Computed values

Formula & Case & Functional & Remark & Result \\
\hline
wurtzite Al0.75Sc0.25N:O with 12.5% anion-site substitution and 4.17% of cation sites vacant for charge compensation & 0 GPa, Al34Sc12N42O6 quasirandom supercell, single configuration & DFT (LDA) & the same calculation in r2SCAN+rVV10 missed its lab check & thickness-extensional coupling factor squared, k_t² 17.2 % \\
TiF adsorbed on C54-TiSi2(111) with Si termination & - & rev-vdW-DF2 & - & closest Ti(ads)–Si(surf) contact 2.58 Å; shortest bond between an Ti atom of the adsorbate and an Ti atom of the surface 2.75 Å; Ti–F bond length in the adsorbate 1.79 Å \\
the gas-phase dissociation AlMe2(AsH3)⁻ → AlMe(AsH3) + CH3⁻ & - & ωB97M-V//ωB97X-D3(BJ) & not checked against measurements & D(0 K) 2.67 eV \\
amorphous In-Ga-Zn oxide (In:Ga:Zn = 1:2:1) & In atom (with a share of the trapped electrons; neighbours O at 2.14, 2.17, 2.28, 2.37 and 2.40 Å; nearest metal In at 2.81 Å; 2.97 Å from the defect) at interstitial H (charge -1; as a hydroxyl; nearest metals Zn at 2.3 Å, Zn at 2.4 Å, Ga at 2.5 Å, In at 2.7 Å and In at 3.0 Å) & HSE06 ΔSCF on r²SCAN geometries & not checked against measurements; a learned potential made the glass; metals trap two of the electrons, and in HSE06 such forms are almost never as stable as charge +1; without the cell's charged background, about 0.2 eV higher per unit of positive charge & indium 3d core-level binding energy minus its mean value in the film without defects -0.63 eV \\
a 2-atom Ru cluster on monolayer MoS2 & unreacted with the surface & r²SCAN+rVV10 & this method missed its lab check; a much lower form may have been missed; rests on an intact structure that is metastable against reacting with the surface & energy of the heaped or upright form less the flat-lying form 1.84 eV \\
aqueous equilibrium [WO4]²⁻ + Cl⁻ + H2O + H⁺ ⇌ [WO2Cl(OH)3]²⁻ & - & DLPNO-CCSD(T)/CBS//B3LYP-D4 plus ωB97M-V/SMD solvation with no outer waters and a literature proton hydration energy & not checked against measurements, and ωB97M-V/SMD's mean absolute error on binding constants is 8.1 log units & decimal logarithm of the equilibrium constant K at 25 °C 4.1 \\
amorphous indium-gallium oxide (1:2 In:Ga) & O atom (bonded to 2 In and 1 Ga at 2.01 to 2.11 Å), sample 1, generated by quenching, no defect introduced & LAK on r²SCAN geometries & such values missed their lab check; a learned potential made the glass & ¹⁷O quadrupole coupling C_Q (eQV_zz/h) 4.86 MHz \\
adsorbate-free Ru(0001) & surface Ru atom (bonded to 9 Ru, and to S of the adsorbate; level with the adsorbate-free surface's top heavy atom) beside reacted thiophene (rearranged), θ = 0.99 nm⁻² & RPBE ΔSCF on r²SCAN+rVV10 geometries & its lab check passed, but had no case like this; other products may be lower & Ru 3d5/2 XPS peak position on a Fermi-referenced binding-energy scale calibrated with one measured line 279.77 eV; ruthenium 3d5/2 core-electron binding energy shift (ΔCEBE) from the same level in the substrate -0.22 eV \\